DFT results

We ran r2SCAN meta-GGA on Be<sub>4</sub>Se<sub>3</sub>S (space group I4mm, no. 107) and found that its m<sub>e</sub>* is 0.46 m0.